Simulation summary

crystal, case, theory, result
monoclinic (P21/c) Hf0.5Zr0.5O2 with Ca on 6.25% of the cation sites and compensating vacancies on 3.12% of the O sites, "clamped to the polar phase's (001) plane at -2% biaxial strain, in its own lowest orientation, one quasi-random Hf15Zr15Ca2O62 cell", r²SCAN+rVV10, mean Born effective charge of Ca 2.59 e; mean Born effective charge of Hf 5.13 e; mean Born effective charge of Zr 5.20 e; mean Born effective charge of O -2.58 e
"calcium-doped HfO2, monoclinic P21/c polymorph, 3.12% cation-site substitution, 1.56% of O sites vacant as compensation", "on a (111) polar-phase template at +1% epitaxial strain, in its own energetically favored orientation, one Hf31CaO63 quasirandom configuration", r²SCAN+rVV10, mean Born effective charge of Ca 2.60 e; mean Born effective charge of Hf 5.13 e; mean Born effective charge of O -2.57 e
polar orthorhombic (Pca21) ZrO2 with Ca on 3.12% of the cation sites and compensating vacancies on 1.56% of the O sites, "(001) film at +3% biaxial strain, one quasi-random Zr31CaO63 cell", r²SCAN+rVV10, mean Born effective charge of Ca 2.54 e; mean Born effective charge of Zr 5.34 e; mean Born effective charge of O -2.67 e
polar o-Hf0.25Zr0.75O2 with 3.12% of the cations replaced by Ca and 1.56% of the O sites left vacant as compensation, "fully relaxed, single Zr24Hf7CaO63 SQS", r²SCAN+rVV10, mean Born effective charge of Ca 2.55 e; mean Born effective charge of Zr 5.32 e; mean Born effective charge of Hf 5.27 e; mean Born effective charge of O -2.65 e
polar orthorhombic (Pca21) Hf0.5Zr0.5O2 with Ca on 3.12% of the cation sites and compensating vacancies on 1.56% of the O sites, "(001) film at -1% biaxial strain, one quasi-random Zr16Hf15CaO63 cell", r²SCAN+rVV10, mean Born effective charge of Ca 2.55 e; mean Born effective charge of Hf 5.22 e; mean Born effective charge of Zr 5.30 e; mean Born effective charge of O -2.63 e